Computed values

According to HSE06 with spin-orbit coupling where it matters, averaged at 300 K, over all directions, FeSbS (P21/c) has a mean hole mass in HSE06 of 0.73 mₑ.